Computed values

| Compound | Symmetry | Method | Result |
|---|---|---|---|
| MgNiBN | #129 | r2SCAN meta-GGA | quadrupole coupling size (Ni) 24.1 MHz; highest NQR line (Ni) 12.0 MHz; field gradient Vzz (B) -2.31 ×10²¹ V/m²; field gradient's asymmetry (B) 0.00; quadrupole coupling size (B) 2.27 MHz; highest NQR line (B) 1.13 MHz |
| BaSrFe4O8 | #44 | r2SCAN+U | quadrupole coupling size (Sr) 35.2 MHz; highest NQR line (Sr) 5.61 MHz; field gradient Vzz (Fe) 2.39 ×10²¹ V/m²; field gradient's asymmetry (Fe) 0.97 |